Computed values

formula & case & theory & normal displacement across the fault (positive for expansion) [Å] \\
\hline
I2 stacking fault on (0001) in a random wurtzite Al0.917Sc0.083N alloy & without segregation & r2SCAN & 0.098 \\
(111)-plane intrinsic stacking fault in a random In0.75Al0.25P solid solution with the zinc blende structure & without segregation & r2SCAN & 0.019 \\